Benchmark for CsMo3S3 (P63/m)

Lattice constant c
- calculated, PBEsol: 4.406 Å
- calculated, r2SCAN: 4.428 Å
- experiment: 4.42 Å
- experiment: 4.419 Å (Tl2Mo6Se6 type, powder, X-ray diffraction)

Lattice constant a
- calculated, PBEsol: 9.234 Å
- calculated, r2SCAN: 9.417 Å
- experiment: 9.27 Å (Tl2Mo6Se6 type, powder, X-ray diffraction)
- experiment: 9.269 Å